Computed values

Crystal & Space group & System & Method & Remark & Result \\
\hline
isolated neutral Al–Sn atom pair & - & lowest state found, head-on (180° c.m. scattering), c.m. energies & scalar-relativistic LDA & not checked against measurements; the basis may hold a barely bound electron too tightly & distance of closest approach (at 3000 eV) 0.3618 Å \\
a-GaZnO (Ga:Zn = 1:2) & - & Zn atom (bonded to 4 O; 3.74 Å from the defect) at interstitial H (charge -1; as a hydroxyl; nearest metals Ga at 2.3 Å, Ga at 2.5 Å, Ga at 2.6 Å, Zn at 3.1 Å and Zn at 3.1 Å) & DFT (r2SCAN) & not checked against measurements; a learned potential made the glass; metals trap two of the electrons, and in HSE06 such forms are almost never as stable as charge +1; without the cell's charged background, about 0.2 eV higher per unit of positive charge; with the core hole its sign may differ & initial-state Zn 1s binding-energy shift (relative to its element's mean in the defect-free film) -0.46 eV; initial-state Zn 1s binding-energy shift (relative to the same atom without the defect) -0.05 eV \\
gas-phase reaction Al(C2H5)2Cl → Al(C2H5)(CH2)Cl + CH3 & - & - & r²SCAN-D4//PBE0-D3(BJ) & not checked against measurements & reaction enthalpy at 298 K 312.3 kJ/mol \\
bare CoSi₂(111) slab whose topmost trilayer is Si–Co–Si & - & C atom (bonded to O and W, and to Co of the surface) of intact adsorbed W(CO)6, adsorbate coverage of 0.91 per nm² & r²SCAN+rVV10 & partly dissociated, with a bond stretched by over 18%; at best metastable, as a reacted form is lower & bond length C-O 1.28 Å; bond length C-W 2.16 Å; bond length C-Co (to the surface) 1.81 Å; height above the adsorbate-free surface's top heavy atom 1.4 Å \\
short-circuited Pt/PbTiO₃/Pt heterostructure (tetragonal P4mm film, all layers (001)-oriented) & - & 17 cation planes thick, ending in PbO, fcc Pt strained to fit the film, single domain, with Ba in place of all the outermost cations at its top interface, at the top electrode & r²SCAN+rVV10 & this method missed its lab check; carriers spilled into the film in r2SCAN+rVV10, so barriers and fields reflect a pinned band edge, not the interface; an interface reacted; includes any change in the interface's bonding & change in the electron barrier on polarization switching (pointing away from the electrode minus toward it) 1.63 eV; change in the electron barrier on polarization switching (pointing away from the electrode minus toward it, scaled to a thick film) 1.95 eV; effective screening length 0.094 Å \\
ZnF₂ on the (110) surface of tungsten & - & - & detailed balance with unit sticking on RPBE//rev-vdW-DF2 & the same calculation in rev-vdW-DF2 missed its lab check on binding energies; an adsorbate has partly split; some starts fell apart, so it may be short-lived & log10 of the desorption rate constant in s⁻¹ (200 °C) -4.4; log10 of the desorption rate constant in s⁻¹ (300 °C) -1.1; log10 of the desorption rate constant in s⁻¹ (400 °C) 1.2 \\
the gas-phase silylation SiCl(CH3)3 + Si2H6 → CH3Si(CH3)2SiH3 + SiH3Cl & - & - & CCSD(T)//ωB97X-D3(BJ) & not checked against measurements & reaction enthalpy at 298 K 30.1 kJ/mol \\
anatase TiO2 with 1 Sc for Ti and 1 F for O in 8 formula units & - & lowest arrangement found, stress-free, space group Cmm2, the ideal anatase cell's axes a ≤ b & DFT (PBEsol) & not checked against measurements; includes local shifts around the defects & mean polar displacement of Ti along a 0.000 Å; mean polar displacement of Ti along b 0.000 Å; mean polar displacement of Ti along c 0.035 Å; ionic polarization from formal charges 4.4 μC/cm² \\
Cu substituting for Al at the asymmetric 31° grain boundary (-5 -3 4)/(-3 2 1) in θ-CuAl2 & - & most favorable arrangement found at an antisite density of 3.63 nm⁻² & DFT (r2SCAN) & not checked against measurements & segregation energy from a substitutional site in bulk CuAl2 (negative if bound) (mean per antisite atom) -0.65 eV \\
isolated neutral Nb–Ba atom pair & - & sign convention: + for a positive Ba end, state: lowest found & scalar-relativistic r²SCAN & - & dipole moment (2.4 Å apart) 4.10 D; dipole moment (2.6 Å apart) 2.24 D \\
the reaction Rh(C2H4)2(acac)* → Rh(C2H4)(acac)* + C2H4* on Rh(211) & - & acac: acetylacetonate & r²SCAN+rVV10//rev-vdW-DF2 & this method puts whole depositions too far uphill; the slab's lower magnetic state isn't used & reaction energy (each species adsorbed separately) -1.57 eV \\
monoclinic HfO₂ & P2₁/c & Ca incorporated on the Hf sublattice neighboring N incorporated on the O sublattice, charge +2, at a 3-fold site of O, C1 symmetry, atom: the defect's N, with 2 O, 2 Hf and 1 Ca as neighbours & DFT (r2SCAN) & - & single-atom (Einstein) wavenumber (stiffest axis, with all other atoms held) 867 cm-1; single-atom (Einstein) wavenumber (middle axis, with all other atoms held) 700 cm-1; single-atom (Einstein) wavenumber (softest axis, with all other atoms held) 347 cm-1 \\
SiO2 on the polar faces of 4H-SiC (model 2) & - & C atom (bonded to 1 C at 1.69 Å and 3 Si at 1.90 to 1.91 Å; 0.0 Å from the defect's centre; at the interface at the Si face (0001) of 4H-SiC) at a C dangling bond (backed by three Si, a C adatom over a second-layer C) (charge +1; at the interface at the Si face (0001) of 4H-SiC) in a stack & r²SCAN ΔSCF on HSE06 geometries & atoms' shifts narrowly missed their lab check; one small model of the interface & core-level C 1s binding-energy shift (relative to the same atom without the defect) 1.76 eV \\
electron-induced loss of a singly charged chlorine cation from gas-phase SbCl₅ leaving neutral SbCl₄ and 2 free electrons & - & - & CCSD(T)//ωB97X-D3(BJ) & not checked against measurements & thermochemical threshold energy at 0 K 15.44 eV \\
splitting of adsorbed IrCl into iridium and chlorine adatoms on the (111) face of iridium already covered with 16.5 silicon atoms per square nanometer & - & simulation cell of 1.03 nm² in the surface plane & harmonic transition-state theory on r²SCAN+rVV10//rev-vdW-DF2 & the same calculation in rev-vdW-DF2 missed its lab check on clean surfaces' barriers; the surface itself rearranges; the layer has a lower arrangement that the search missed; the saddle has no imaginary mode on a rigid slab; counts from the reactant's rearranged layer; the top may be too high, as its layer is in a higher form than the reactant's; the layer is metastable & log10 of the backward rate constant in s⁻¹ (300 °C, per site at unit coverages) 2.8 \\
alpha-quartz SiO₂ & - & Zn incorporated on the Si sublattice, charge -1, spin 1/2, about C2 symmetry, nucleus: Zn with 4 O at 1.84 to 1.86 Å, part of the defect, 1.84 Å from the atom with the most spin & DD-PBE0 on HSE06 geometries & the isotropic part lacks core polarization & isotropic ⁶⁷Zn hyperfine coupling a -86.7 MHz; axial ⁶⁷Zn hyperfine coupling b (A∥ = a + 2b) -18.6 MHz \\
beta-Si3N4 & P63/m & C on N's site next to interstitial O, charge 0, spin 1/2, on the N site with 3 Si at a mean 1.74 Å, about Cs symmetry, nucleus: Si with 4 N at 1.73 to 1.74 Å, 4.81 Å from the atom with the most spin, mean of 2 alike & hybrid DFT (HSE06) & the isotropic part lacks core polarization & isotropic ²⁹Si hyperfine coupling a -5.10 MHz; axial ²⁹Si hyperfine coupling b (A∥ = a + 2b) -0.59 MHz \\
NiAl & Pm3̄m & Ta incorporated on the Al sublattice & DFT (PBEsol) & not checked against measurements & formation energy relative to that of Ta's most stable site (extreme Ni-rich limit, where a native defect costs no energy) 0.00 eV; formation energy relative to that of Ta's most stable site (extreme Al-rich limit, where a native defect costs no energy) 0.00 eV; formation energy relative to that of Ta's most stable site (chemical potentials midway between their two extremes) 0.00 eV \\
an isolated pair of neutral Nb and Cd atoms & - & lowest electronic state found, classical scattering by the repulsive part of the potential, by centre-of-mass energy & scalar-relativistic r²SCAN & not checked against measurements & momentum-transfer cross section (at 100 eV) 5.07 Å²; momentum-transfer cross section (at 300 eV) 3.19 Å²; momentum-transfer cross section (at 1000 eV) 1.82 Å²; momentum-transfer cross section (at 3000 eV) 0.983 Å² \\
uncharged aqueous species [Ge(C₂H₃O₂)(OH)₃(H₂O)] & - & trigonal bipyramidal, singlet, ligand bound by 1 carboxyl O; ligand, in any protonation state: acetate & ωB97M-V/SMD//B3LYP-D4 with no outer waters & - & Wiberg bond order from Ge to the ligand's carboxyl O 0.51; lowest Wiberg bond order from Ge to hydroxide 0.75; highest Wiberg bond order from Ge to hydroxide 0.78; Wiberg bond order from Ge to water 0.32 \\
bulk GaAs (F-43m) in which 3.7% of the arsenic sites are occupied by oxygen (impurity density 8.1×10²⁰ cm⁻³) & - & periodic neutral impurities, r2SCAN lattice of the undoped host, spin-orbit coupling neglected & LAK on r²SCAN geometries & not checked against measurements; the conduction band edge is ill-defined & shift on doping of the lowest level into which the conduction band edge splits -1.506 eV; spectral weight of the lowest level into which the conduction band edge splits 25 %; shift on doping of the second-lowest level into which the conduction band edge splits 0.195 eV; spectral weight of the second-lowest level into which the conduction band edge splits 68 % \\
homolytic cleavage of the Ag–H bond in gaseous AgH & - & - & ωB97M-V//ωB97X-D3(BJ) & not checked against measurements & bond dissociation energy at 0 K 2.37 eV \\
Al₃Sc & Pm3̄m & randomly placed Sc atoms on Al sites, c = 5.8/100 per lattice site, or 8% relative to Al sites only & DFT (PBEsol) & - & density 3.08 g/cm³; volume change from the perfect crystal with as many sites (uncertain by 0.5 points or more) 3.4 % \\
amorphous 1:4:1 indium-gallium-zinc oxide & - & Ga atom (neighbours O at 1.81, 1.83 and 1.88 Å; nearest metal Zn at 2.88 Å; 1.75 Å from the defect) with the most spin in its sphere at an O vacancy holding one H (charge 0; as H on metal; the missing O was bonded to 1 In, 1 Ga and 1 Zn; nearest metals Ga at 1.7 Å, In at 1.8 Å, Zn at 2.1 Å, Ga at 3.5 Å and Zn at 3.6 Å) & LAK on r²SCAN geometries & not checked against measurements; a learned potential made the glass; it may ionize in a larger cell; the isotropic part lacks core polarization; this form is never the stable one in HSE06 & isotropic ⁶⁹Ga hyperfine coupling 1219 MHz; principal ⁶⁹Ga hyperfine value (smallest in size) 1162 MHz; principal ⁶⁹Ga hyperfine value (middle in size) 1164 MHz; principal ⁶⁹Ga hyperfine value (largest in size) 1331 MHz \\
a-InGaO (In:Ga = 3:1) & - & H on metal at an O vacancy holding one H (charge +1) & HSE06 on r²SCAN geometries & such values missed their lab check, which had only other elements; a learned potential made the glass; some sites include a lasting rearrangement of the glass & size of the quadrupole coupling C_Q of ²H (mean over 12 sites) 0.054 MHz; size of the quadrupole coupling C_Q of ²H (lowest of 12 sites) 0.027 MHz; size of the quadrupole coupling C_Q of ²H (highest of 12 sites) 0.074 MHz; scatter (1σ) of the size of the quadrupole coupling C_Q of ²H (over 12 sites) 0.018 MHz; size of the quadrupole coupling C_Q of ²H (mean over the 3 sites where it's bonded to 3 In) 0.031 MHz; size of the quadrupole coupling C_Q of ²H (mean over the 5 sites where it's bonded to 1 In and 1 Ga) 0.064 MHz \\
orthorhombic Hf₀.₅Zr₀.₅O₂ (space group Pbca, antipolar) & - & coherent with the (001) plane of the polar phase at +3% biaxial strain, in its own most stable orientation, one SQS supercell (Hf₁₆Zr₁₆O₆₄) & r²SCAN+rVV10 & not checked against measurements & shortest edge of the pseudocubic cell 4.891 Å; middle edge of the pseudocubic cell 5.191 Å; longest edge of the pseudocubic cell 5.408 Å \\
atomic F adsorbed on Ru/Si-terminated CsCl-type RuSi(110) & - & - & optB88-vdW//rev-vdW-DF2 & the same calculation in rev-vdW-DF2 missed its lab check on binding energies & harmonic free energy of adsorption at 10 Pa (200 °C) -3.79 eV; harmonic free energy of adsorption at 10 Pa (300 °C) -3.58 eV; harmonic free energy of adsorption at 10 Pa (400 °C) -3.38 eV \\
surface dissociation step SiHCl* + * → SiCl* + H* on Si/Ti-terminated Ti₅Si₃(0001) & - & - & optB88-vdW//rev-vdW-DF2 & not checked against measurements; the program warned about an electronic state & reaction energy (each species adsorbed separately) -0.50 eV \\
cassiterite (SnO₂) & - & Mg interstitial, in the lowest-lying minimum on its diffusion path & hybrid DFT (HSE06) & not checked against measurements & relaxation volume (charge +2, Fermi level at the valence band top) 8.3 Å³; relaxation volume (charge +2, Fermi level at the conduction band bottom) 26.0 Å³ \\
Sc₆Pb₅ & Ibam & relaxed using the r2SCAN functional, c the shortest axis and b the longest & HSE06 + Boltzmann transport with a constant mean free path & the same calculation in r2SCAN missed its lab check; a component's sign depends on the scattering that is assumed & ordinary weak-field Hall coefficient at 295 K (negative if electron-like) (field along a) 7.74 ×10⁻¹⁰ m³/C; ordinary weak-field Hall coefficient at 295 K (negative if electron-like) (field along b) 12.9 ×10⁻¹⁰ m³/C; ordinary weak-field Hall coefficient at 295 K (negative if electron-like) (field along c) 0.584 ×10⁻¹⁰ m³/C; ordinary weak-field Hall coefficient at 295 K (negative if electron-like) (averaged over directions) 7.08 ×10⁻¹⁰ m³/C \\
Na atom inserted into amorphous Na₂Si₂O₅ & - & +1 charge state, average over supercells & DFT (r2SCAN) & a learned potential made the glass & Bader charge of Na (at the transition state of migration) 0.90 e; net spin moment (at the transition state of migration) 0 μB; distance from Na to its nearest atom (at the transition state of migration) 2.29 Å; strain energy of the glass (at the transition state of migration) 1.07 eV \\
bare Ru(0001) & - & reaction BuNH2 → C4H10N* + H* (by N-H scission; BuNH2 = butylamine), 1.01 nm² cell & r²SCAN+rVV10 & this method missed its lab check on barriers & activation barrier (from the adsorbed state) 1.24 eV; transition-state energy (relative to the separated reactants) -0.60 eV \\